Calculated properties

According to r²SCAN + spin-orbit coupling, electrons in AgInSeS [Cc] (remark: The undoped crystal's own electrons and holes change the coefficient by 10 μV/K or more up to 10¹⁸ per cm³ at 900 K, and the second set's often at heavier doping and lower temperature too. Those values hang on the gap, and on giving electrons and holes the same relaxation time. r2SCAN usually makes a gap too narrow. HSE06 gives these bands a gap of 1.22 eV) has a Seebeck coefficient at 600 K (doping 1e+18 per cm³) of -307 μV/K, a Seebeck coefficient at 600 K (doping 1e+19 per cm³) of -137 μV/K and a Seebeck coefficient at 600 K (doping 1e+20 per cm³) of -47 μV/K.
According to r²SCAN + spin-orbit coupling, electrons in ZnGaAsS [R3m] has a Seebeck coefficient at 600 K (doping 1e+18 per cm³) of -332 μV/K, a Seebeck coefficient at 600 K (doping 1e+19 per cm³) of -155 μV/K and a Seebeck coefficient at 600 K (doping 1e+20 per cm³) of -81 μV/K.
According to r²SCAN + spin-orbit coupling, electrons in the conduction band of ZnAlBS4 [No. 82] has a Seebeck coefficient at 600 K (doping 1e+18 per cm³) of -567 μV/K, a Seebeck coefficient at 600 K (doping 1e+19 per cm³) of -374 μV/K, a Seebeck coefficient at 600 K (doping 1e+20 per cm³) of -210 μV/K and a Seebeck coefficient at 600 K (doping 1e+21 per cm³) of -87 μV/K.
According to r²SCAN + spin-orbit coupling, electrons in the conduction band of AgAu3S2 [No. 166] has a Seebeck coefficient at 600 K (doping 1e+18 per cm³) of -536 μV/K, a Seebeck coefficient at 600 K (doping 1e+19 per cm³) of -344 μV/K, a Seebeck coefficient at 600 K (doping 1e+20 per cm³) of -186 μV/K and a Seebeck coefficient at 600 K (doping 1e+21 per cm³) of -101 μV/K.
According to r²SCAN + spin-orbit coupling, hole transport in SrY2Si2S8 [No. 9] (remark: The holes are so heavy that they may hop rather than move in bands, which the calculation assumes) has a Seebeck coefficient at 600 K (doping 1e+18 per cm³) of 743 μV/K, a Seebeck coefficient at 600 K (doping 1e+19 per cm³) of 545 μV/K, a Seebeck coefficient at 600 K (doping 1e+20 per cm³) of 346 μV/K and a Seebeck coefficient at 600 K (doping 1e+21 per cm³) of 148 μV/K.
According to r²SCAN + spin-orbit coupling, hole transport in Nb2O5 [No. 5] has a Seebeck coefficient at 600 K (doping 1e+18 per cm³) of 658 μV/K, a Seebeck coefficient at 600 K (doping 1e+19 per cm³) of 460 μV/K, a Seebeck coefficient at 600 K (doping 1e+20 per cm³) of 267 μV/K and a Seebeck coefficient at 600 K (doping 1e+21 per cm³) of 114 μV/K.
According to r²SCAN + spin-orbit coupling, holes in half-Heusler TiIrAs [F-43m] (remark: The undoped crystal's own electrons and holes change the coefficient by 10 μV/K or more up to 10¹⁸ per cm³ at 900 K, and the second set's often at heavier doping and lower temperature too. Those values hang on the gap, and on giving electrons and holes the same relaxation time. r2SCAN usually makes a gap too narrow. HSE06 gives these bands a gap of 1.42 eV) has a Seebeck coefficient at 600 K (doping 1e+18 per cm³) of 634 μV/K, a Seebeck coefficient at 600 K (doping 1e+19 per cm³) of 436 μV/K, a Seebeck coefficient at 600 K (doping 1e+20 per cm³) of 248 μV/K and a Seebeck coefficient at 600 K (doping 1e+21 per cm³) of 114 μV/K.
At the HSE06 + spin-orbit coupling level, hole transport in AgCuGa2Te2Se2 [No. 5] shows a Seebeck coefficient at 600 K (doping 1e+18 per cm³) of 547 μV/K, a Seebeck coefficient at 600 K (doping 1e+19 per cm³) of 354 μV/K, a Seebeck coefficient at 600 K (doping 1e+20 per cm³) of 189 μV/K and a Seebeck coefficient at 600 K (doping 1e+21 per cm³) of 90 μV/K.